DFT results

crystal & symmetry & method & remark & magnetization M [μ_B/atom] \\
\hline
Zr2IrSn & No. 14 & r2SCAN & - & 0.0 \\
CoGe7 & No. 215 & r2SCAN & - & 0.0 \\
SrMo2O6 & No. 11 & r2SCAN & the magnetic order is undecided & 0.1 \\
FeAl2Ge & Amm2 & r2SCAN & - & 0.0 \\
Na3Cu3O4 & C2/m & r²SCAN+U & - & 0.0 \\
SrMo2O4 & No. 141 & r²SCAN+U & - & 0.0 \\
Au3IrOF4 & No. 4 & r2SCAN & - & 0.0 \\
Y2Co2Se5 & No. 12 & r²SCAN+rVV10 & - & 0.0 \\
ZnPdV2O6 & No. 12 & r²SCAN+U & the magnetic order is undecided & 0.2 \\
InGeRuO6 & No. 163 & r2SCAN & - & 0.0 \\
CaMn3Ge & No. 8 & r2SCAN & the magnetic order is undecided & 0.0 \\
ScAl4Bi4 & No. 6 & r²SCAN+rVV10 & - & 0.0 \\
V3Rh5 & No. 55 & r2SCAN & the magnetic order is undecided & 0.2 \\
YFe2OsB2 & R-3m & r2SCAN & - & 0.0 \\
SrMgPF & No. 62 & r2SCAN & - & 0.0 \\
Sc4V4SnGe3 & No. 38 & r2SCAN & the magnetic order is undecided & 0.0 \\